Simulation summary

| Crystal | Space group | System | Theory | Remark | Result |
|---|---|---|---|---|---|
| tetragonal CaCuSn | P4/nmm | Ni substitutional on Cu, 1 in 8 | PBEsol+DMFT | - | largest screened d-shell local moment in the paramagnetic phase 0.084 μB; largest unscreened (instantaneous) d-shell local moment 0.946 μB |
| NbW3Se4Te4 | P3m1 | neutral W-on-Se antisite (site 2 of 4), 36-atom cell | r2SCAN | - | near-Fermi-level density of states (DOS, window half-width ≈ 0.4 eV) 0.337 states/eV per atom |
| karrooite (MgTi2O5) | Cmcm | Co substituting for Ti, 1 in 12 | LDA | - | total magnetic moment per cell 4.999 μB; largest local spin magnetic moment μ_spin 3.057 μB |
| Nb2Co | I4/mcm | (101) surface, 5.7 Å film | PET-OMat-S (machine-learned potential) | - | γ_surf 2.35 J/m2 |
| trigonal Co₂NiTe₆ | P3̄1m | 2D form, 1 layer | r2SCAN | doubtful: the k-mesh, or the interpolation on it, may be too coarse | near-Fermi-level density of states (DOS, window half-width ≈ 0.2 eV) 0.369 states/eV per atom |
| orthorhombic La₂Cu₅PdNi₄ | Cmmm | - | r2SCAN | - | formation energy per atom -0.28 eV/atom |
| tetragonal Na₂TlPS₄ | I4̄2m | neutral Na vacancy, 32-atom cell, from the pure elements | PBEsol | - | defect formation enthalpy ΔHf 2.80 eV |
| tetragonal VRh₆Al | P4/mmm | Ni substitutional on Rh (site 2 of 2), 1 in 24 | PET-OMat-S (machine-learned potential) | - | substitution energy E_sub 0.14 eV |
| NbGeAs | P4/nmm | (100) surface, 8.9 Å film | PET-OMat-S (machine-learned potential) | - | γ_surf 1.45 J/m2 |
| CaHgI2 | R-3m | - | HSE06 | - | formation energy per atom -1.39 eV/atom |
| CoPt3 | P4/mmm | (110) surface, 5.8 Å film | PBEsol | - | near-Fermi-level density of states (DOS, window half-width ≈ 0.2 eV) 1.387 states/eV per atom; electron spin polarization in an energy window around EF -25.84 %; largest local spin magnetic moment μ_spin 2.032 μB |
| rhombohedral GdNiPd₃In | R3m | - | SevenNet-0 (machine-learned potential) | - | volume per atom 17.6 Å3/atom |
| orthorhombic ScGa₃Al₂P₆ | C222 | - | r2SCAN | - | formation energy per atom -0.65 eV/atom |
| tetragonal TaV₂Mn₃(101) surface | P4/mmm | 8.3 Å film | SG4 | - | near-Fermi-level density of states (DOS, window half-width ≈ 0.2 eV) 0.947 states/eV per atom |
| tetragonal Ta₂NbRu₂Cu | P4mm | - | LDA | - | near-Fermi-level density of states (DOS, window half-width ≈ 0.2 eV) 0.773 states/eV per atom |
| monoclinic ordered SnS₀.₂Se₀.₈(100) surface | C2/m | 18.1 Å film | PET-OMat-S (machine-learned potential) | doubtful: the cells may differ in a second way, such as a distortion that only some of them made, so their differences needn't come from the stated change | γ_surf 0.21 J/m2 |
| monoclinic Ga₈N₂AsP₃Sb₂ | C2 | - | HSE06 | - | formation energy per atom -0.31 eV/atom |
| MgLa3Al2 | P4/mmm | (110) surface, 10.6 Å film | WC | - | near-Fermi-level density of states (DOS, window half-width ≈ 0.2 eV) 0.982 states/eV per atom |
| trigonal ordered HfTe₁.₇₅S₀.₂₅ | P3m1 | - | HSE06+D3(BJ) | doubtful: it includes the strain energy of another functional's geometry | energy of mixing ΔE_mix (reference states: HfS₂ and HfTe₂, both in space group P3̄m1) 12.78 meV per atom |
| monoclinic CoPdAu₂Sn₄(010) surface | C2/m | 8.3 Å film | PBEsol | - | γ_surf 1.09 J/m2 |
| monoclinic BiSbIn₆S₁₂ | Pm | - | r2SCAN | - | formation energy per atom -0.64 eV/atom |
| monoclinic Na₂LaSbTe₄ | P2/m | S substitutional on Te (next to 1 La, 3 Na and 2 Sb), 1 in 16 | RS-DDH | - | computed largest gap near EF 1.303 eV; computed HOMO-LUMO gap 1.303 eV |
| tetragonal ordered Hg₀.₄Zn₀.₆S₀.₈Se₀.₂ | I4̄m2 | neutral Zn self-interstitial, 30-atom cell | B1WC | - | computed largest gap near EF 1.024 eV; computed HOMO-LUMO gap 1.024 eV |
| cubic PtS₂(001) surface | Fd3̄m | 12.5 Å film | LDA | - | ionisation energy 5.76 eV |
| tetragonal ScPd₇Ge₂(100) surface | I4/mmm | 6.0 Å film | HSE06 | - | near-Fermi-level density of states (DOS, window half-width ≈ 0.2 eV) 0.283 states/eV per atom |
| trigonal V₂CS₂ | P3̄m1 | - | rVV10 | - | single-crystal elastic constant C33 74.88 GPa; single-crystal elastic constant C44 18.58 GPa; Poisson's ratio from the Hill-averaged bulk and shear moduli 0.238 |
| monoclinic FePd₈Cu₂ | C2/m | - | r2SCAN+rVV10 | - | magnetization M 0.51 μB/atom |
| YSc5AlN7 | Cm | neutral Sc vacancy (site 3 of 5), 42-atom cell | HSE06 | doubtful: the moment doesn't fit the electron count, so bands are partly filled on this k-mesh | computed largest gap near EF 0.709 eV; computed HOMO-LUMO gap 0.000 eV; total magnetic moment per cell 2.25 μB; largest local spin magnetic moment μ_spin 0.693 μB |
| V2ZrCrN4 | Pmmm | - | TM | - | formation energy per atom -1.07 eV/atom |
| rhombohedral ordered Mg₀.₅Cd₀.₅Se₀.₅Te₀.₅(112̄0) surface | R3m | 11.0 Å film | PBEsol | - | ionisation energy 5.54 eV |
| trigonal Zr₆PtSb₂ | P31m | As substitutional on Sb, 1 in 12 | HSE06 | - | near-Fermi-level density of states (DOS, window half-width ≈ 0.4 eV) 0.492 states/eV per atom |
| cubic WMo₂Cr(110) surface | F4̄3m | 4.3 Å film | PBEsol+DMFT | - | largest screened d-shell local moment in the paramagnetic phase 0.679 μB; largest unscreened (instantaneous) d-shell local moment 2.215 μB; quasi-particle mass in units of the bare band mass 1.302 |